formula	symmetry	case	theory	result
LuZnGaO4	R3m	-	hybrid DFT (HSE06)	lattice thermal conductivity (LTC) along the highest-LTC direction, HSE06-BTE, 300 K 11.68 W m⁻¹ K⁻¹
CdCu₂SiSe₄	Pmn2₁	-	hybrid DFT (HSE06)	lattice thermal conductivity (LTC) along the highest-LTC direction, HSE06-BTE, 300 K 3.28 W m⁻¹ K⁻¹
trirutile MgSb₂O₆	-	temperature: 300	hybrid DFT (HSE06)	lattice thermal conductivity (LTC) along the highest-LTC direction, HSE06-BTE, 300 K 32.16 W m⁻¹ K⁻¹; Tr(κL)/3 of the isotope-pure crystal at room temperature from the phonon Boltzmann equation with HSE06 29.18 W m⁻¹ K⁻¹; four-phonon scattering fraction for heat-carrying phonons at room temperature (BTE, HSE06) 2.4 %; MFP below which phonons contribute 50% of κ_lat at room temperature (HSE06, BTE) 105.1 nm; lattice thermal conductivity along the a axis at room temperature from the Boltzmann transport equation with HSE06 26.98 W m⁻¹ K⁻¹; HSE06-BTE κl ∥ b at room temperature 26.98 W m⁻¹ K⁻¹
HgCu₂SiTe₂Se₂	C2	temperature: 300	hybrid DFT (HSE06)	lattice thermal conductivity (LTC) along the highest-LTC direction, HSE06-BTE, 300 K 1.74 W m⁻¹ K⁻¹; Tr(κL)/3 of the isotope-pure crystal at room temperature from the phonon Boltzmann equation with HSE06 1.59 W m⁻¹ K⁻¹; four-phonon scattering fraction for heat-carrying phonons at room temperature (BTE, HSE06) 19.3 %; MFP below which phonons contribute 50% of κ_lat at room temperature (HSE06, BTE) 75.2 nm; lattice thermal conductivity along the a axis at room temperature from the Boltzmann transport equation with HSE06 1.46 W m⁻¹ K⁻¹; HSE06-BTE κl ∥ b at room temperature 1.74 W m⁻¹ K⁻¹
ordered Mg₀.₂₅Hg₀.₂₅Zn₀.₅S	I4̄2m	temperature: 300	hybrid DFT (HSE06)	lattice thermal conductivity (LTC) along the highest-LTC direction, HSE06-BTE, 300 K 5.19 W m⁻¹ K⁻¹; Tr(κL)/3 of the isotope-pure crystal at room temperature from the phonon Boltzmann equation with HSE06 5.02 W m⁻¹ K⁻¹; four-phonon scattering fraction for heat-carrying phonons at room temperature (BTE, HSE06) 20.4 %; MFP below which phonons contribute 50% of κ_lat at room temperature (HSE06, BTE) 172.3 nm; lattice thermal conductivity along the a axis at room temperature from the Boltzmann transport equation with HSE06 5.19 W m⁻¹ K⁻¹; HSE06-BTE κl ∥ b at room temperature 5.19 W m⁻¹ K⁻¹
SnMgN₂	Pna2₁	-	hybrid DFT (HSE06)	lattice thermal conductivity (LTC) along the highest-LTC direction, HSE06-BTE, 300 K 48.97 W m⁻¹ K⁻¹
GaGeO3	P-31m	temperature: 300	hybrid DFT (HSE06)	lattice thermal conductivity (LTC) along the highest-LTC direction, HSE06-BTE, 300 K 44.23 W m⁻¹ K⁻¹; Tr(κL)/3 of the isotope-pure crystal at room temperature from the phonon Boltzmann equation with HSE06 38.28 W m⁻¹ K⁻¹; four-phonon scattering fraction for heat-carrying phonons at room temperature (BTE, HSE06) 3.0 %; MFP below which phonons contribute 50% of κ_lat at room temperature (HSE06, BTE) 282.5 nm; lattice thermal conductivity along the a axis at room temperature from the Boltzmann transport equation with HSE06 44.23 W m⁻¹ K⁻¹; HSE06-BTE κl ∥ b at room temperature 44.23 W m⁻¹ K⁻¹
wurtzite-derived Zn2SbN3	Cmc21	-	hybrid DFT (HSE06)	lattice thermal conductivity (LTC) along the highest-LTC direction, HSE06-BTE, 300 K 41.54 W m⁻¹ K⁻¹
BeZnTe₂	I4̄2d	temperature: 300	hybrid DFT (HSE06)	lattice thermal conductivity (LTC) along the highest-LTC direction, HSE06-BTE, 300 K 16.48 W m⁻¹ K⁻¹; Tr(κL)/3 of the isotope-pure crystal at room temperature from the phonon Boltzmann equation with HSE06 17.13 W m⁻¹ K⁻¹; four-phonon scattering fraction for heat-carrying phonons at room temperature (BTE, HSE06) 9.0 %; MFP below which phonons contribute 50% of κ_lat at room temperature (HSE06, BTE) 186.3 nm; lattice thermal conductivity along the a axis at room temperature from the Boltzmann transport equation with HSE06 16.48 W m⁻¹ K⁻¹; HSE06-BTE κl ∥ b at room temperature 16.48 W m⁻¹ K⁻¹
hexagonal InDyO₃	-	temperature: 300	hybrid DFT (HSE06)	lattice thermal conductivity (LTC) along the highest-LTC direction, HSE06-BTE, 300 K 11.77 W m⁻¹ K⁻¹; Tr(κL)/3 of the isotope-pure crystal at room temperature from the phonon Boltzmann equation with HSE06 11.00 W m⁻¹ K⁻¹; four-phonon scattering fraction for heat-carrying phonons at room temperature (BTE, HSE06) 3.7 %; MFP below which phonons contribute 50% of κ_lat at room temperature (HSE06, BTE) 117.1 nm; lattice thermal conductivity along the a axis at room temperature from the Boltzmann transport equation with HSE06 10.37 W m⁻¹ K⁻¹; HSE06-BTE κl ∥ b at room temperature 10.37 W m⁻¹ K⁻¹
InMg₂PN₄	Pmn2₁	-	hybrid DFT (HSE06)	lattice thermal conductivity (LTC) along the highest-LTC direction, HSE06-BTE, 300 K 34.78 W m⁻¹ K⁻¹; HSE06 isotope effect P = κ_pure/κ_nat − 1 on the lattice thermal conductivity at room temperature 1.91 %
BeZnSe₂	I4̄2d	-	hybrid DFT (HSE06)	lattice thermal conductivity (LTC) along the highest-LTC direction, HSE06-BTE, 300 K 18.15 W m⁻¹ K⁻¹